{"compound": "potassium vanadium bromide KV2Br6", "space_group": "P-31m", "system": "spins alternating (0001) planes", "method": "r²SCAN", "calculated bandgap energy [eV]": 0.00}
{"compound": "radium strontium palladium oxide RaSr2PdO5", "space_group": "Immm", "system": "-0.8% uniaxial strain along [010]", "method": "PET-MAD-S 1.6 (machine-learned potential)", "E_strain [meV/atom]": 0.457, "axial stress under uniaxial loading (tensile positive) [GPa]": -1.195}